otherwise hydrogen-covered silicon (001)-(2×1) surface with SB steps in the rebonded configuration, reaction Si2H6(g) → Si2H5* + H* (dissociative adsorption) at the two atoms of the upper terrace's last dimer (bare Si and bare Si), 4.73 nm² surface cell by transition-state theory on HSE06-D3(BJ)//r²SCAN+rVV10 (remark: r2SCAN+rVV10 missed its lab check on barriers; a bare dimer is flat rather than buckled in some state) => log10 of the rate of crossing the barrier in s⁻¹ (from the gas at 1 Torr, per free site, 400 °C) 4.0, log10 of the rate of crossing the barrier in s⁻¹ (from the gas at 1 Torr, per free site, 600 °C) 3.5, log10 of the rate of crossing the barrier in s⁻¹ (from the gas at 1 Torr, per free site, 800 °C) 3.2, log10 of the rate of crossing the barrier in s⁻¹ (from the gas at 1 Torr, per free site, 1000 °C) 3.0, log10 of the rate constant of crossing the barrier in s⁻¹ (from the adsorbed state, 400 °C) 10.1, log10 of the rate constant of crossing the barrier in s⁻¹ (from the adsorbed state, 600 °C) 10.3